compound & case & method & remark & result \\
\hline
H-passivated Si(100)-2×1 surface made up of H–Si–Si–H dimers & band of the bend of CH bonded to two C and Hf (the 6th highest in wavenumber of 6 such; 2 modes per cell) at the reacting site after the step Si-H* + Hf(MeCp)2Me(OMe) → Si-Hf(MeCp)2(OMe)* + CH4, slab model with a cell area of 1.2 nm² & r2SCAN+rVV10 & the product may have lower forms & harmonic wavenumber of the band's lowest mode 798 cm-1; harmonic wavenumber of the band's highest mode 806 cm-1 \\
MgO(111) bearing 13.1 bridging OH per nm² & band of the rock of CH3 bonded to N (the highest in wavenumber of 3 such; 3 modes per cell) at the reacting site after the step O-H* + Hf(NMe2)4 → O-Hf(NMe2)3* + HNMe2, slab model with a cell area of 0.9 nm² & r2SCAN+rVV10 & such values missed their lab check in r2SCAN+rVV10; the product may have lower forms & harmonic wavenumber of the band's lowest mode 1257 cm-1; harmonic wavenumber of the band's highest mode 1261 cm-1 \\
bare (111)-oriented Ir & band of the antisymmetric deformation of CH3 bonded to Si (6 modes per cell) at the reacting site before the step SiMe3* → SiMe2* + Me* (earlier: SiMe3(NMe2) dissociates at its bond to NMe2), slab model with a cell area of 1.0 nm² & r2SCAN+rVV10 & such values missed their lab check in r2SCAN+rVV10 & harmonic wavenumber of the band's lowest mode 1415 cm-1; harmonic wavenumber of the band's highest mode 1445 cm-1 \\
amorphous SiO2 with 4.1 OH per nm² & band of the O-H stretch of OH bonded to Si (2 modes per cell) at the reacting site after the step O-H* + O-HfBr3* → (O)2HfBr2* + HBr (earlier: HfBr4 binds at O-H and loses Br as HBr), 1.5 nm² cell & r2SCAN+rVV10 & such values missed their lab check in r2SCAN+rVV10; one small patch, and a learned potential made the glass; the product may have lower forms & harmonic wavenumber of the band's lowest mode 3822 cm-1; harmonic wavenumber of the band's highest mode 3835 cm-1 \\
amorphous InGaZnO$_{4}$ with 6.9 OH/nm² & band of the rock of CH3 bonded to Al (the higher in wavenumber of 2 such; 2 modes per cell) at the reacting site after the step O-H* + AlMe3 → O-AlMe2* + CH4, slab model with a cell area of 1.2 nm² & r2SCAN+rVV10 & such values missed their lab check in r2SCAN+rVV10; one small patch, and a learned potential made the glass; the product may have lower forms & harmonic wavenumber of the band's lowest mode 697 cm-1; harmonic wavenumber of the band's highest mode 708 cm-1; harmonic wavenumber (as seen by a field normal to the surface) 708 cm-1; harmonic wavenumber (as seen by a field parallel to the surface) 701 cm-1 \\
hydroxylated (-111) face of monoclinic-phase HfO$_{2}$ with singly coordinated OH at 2.3 nm⁻² and bridging OH at 2.3 nm⁻² & band of the bend of CH bonded to two C and Hf (the 5th highest in wavenumber of 6 such; 4 modes per cell) at the reacting site after the step O-H* + HfCp2Cl2 → O-Hf(C5H5)2Cl* + HCl, slab model with a cell area of 1.3 nm² & r2SCAN+rVV10 & such values missed their lab check in r2SCAN+rVV10; the product may have lower forms & harmonic wavenumber of the band's lowest mode 909 cm-1; harmonic wavenumber of the band's highest mode 945 cm-1 \\
bare (110)-oriented W & band of the antisymmetric C-H stretch of CH3 bonded to Si (2 modes per cell) at the reacting site after the step SiMe3(NMe2) → SiMe3* + NMe2*, slab model with a cell area of 1.1 nm² & r2SCAN+rVV10 & such values missed their lab check in r2SCAN+rVV10; the product may have lower forms & harmonic wavenumber of the band's lowest mode 3082 cm-1; harmonic wavenumber of the band's highest mode 3111 cm-1 \\
bare (0001)-oriented Ru & band of the bend of CH bonded to two C and Ru (the 7th highest in wavenumber of 7 such; 6 modes per cell) at the reacting site after the step RuCp2 → Ru(C5H5)* + C5H5*, slab model with a cell area of 1.0 nm² & r2SCAN+rVV10 & such values missed their lab check in r2SCAN+rVV10; the product may have lower forms & harmonic wavenumber of the band's lowest mode 730 cm-1; harmonic wavenumber of the band's highest mode 800 cm-1 \\
β-Si$_{3}$N$_{4}$(0001) (NH$_{2}$: 6.0 nm⁻², NH: 6.0 nm⁻²) & band of the scissor of NH2 bonded to Si (7 modes per cell) at the reacting site before the step N-H* + HfI4 → N-HfI3* + HI, slab model with a cell area of 1.5 nm² & r2SCAN+rVV10 & such values missed their lab check in r2SCAN+rVV10 & harmonic wavenumber of the band's lowest mode 1522 cm-1; harmonic wavenumber of the band's highest mode 1540 cm-1; harmonic wavenumber (as seen by a field normal to the surface) 1540 cm-1; harmonic wavenumber (as seen by a field parallel to the surface) 1523 cm-1 \\
bare (110)-oriented Mo & band of the antisymmetric deformation of CH3 bonded to C (4 modes per cell) at the reacting site after the step AlMe2(OiPr) → AlMe(OiPr)* + Me*, slab model with a cell area of 1.1 nm² & r2SCAN+rVV10 & such values missed their lab check in r2SCAN+rVV10; the product may have lower forms & harmonic wavenumber of the band's lowest mode 1457 cm-1; harmonic wavenumber of the band's highest mode 1484 cm-1 \\
hydroxylated α-Al2O3(0001), with 15.3 bridging OH per nm² & band of the antisymmetric deformation of CH3 bonded to C (2 modes per cell) at the reacting site after the step O-H* + Ru(EtCp)2 → O-Ru(EtCp)* + EtCpH, 1.4 nm² cell & r2SCAN+rVV10 & such values missed their lab check in r2SCAN+rVV10; the product may have lower forms & harmonic wavenumber of the band's lowest mode 1493 cm-1; harmonic wavenumber of the band's highest mode 1502 cm-1; harmonic wavenumber (as seen by a field normal to the surface) 1493 cm-1; harmonic wavenumber (as seen by a field parallel to the surface) 1502 cm-1 \\
4H-SiC(0001), with one OH on each top Si atom & band of the O-H stretch of hydrogen-bonded OH bonded to Si (7 modes per cell) at the reacting site before the step O-H* + Hf(NMe2)4 → O-Hf(NMe2)3* + HNMe2, 1.0 nm² cell & r2SCAN+rVV10 & an idealized termination & harmonic wavenumber of the band's lowest mode 3639 cm-1; harmonic wavenumber of the band's highest mode 3660 cm-1 \\